First-principles data

At the SCAN+rVV10 level, tetragonal YMnCuP₂ (I-4m2) (remark: not the ground state; doubtful: it relaxed to a cell whose proportions differ from the given one's by over 8%) shows a net moment of 0.68 μB per atom.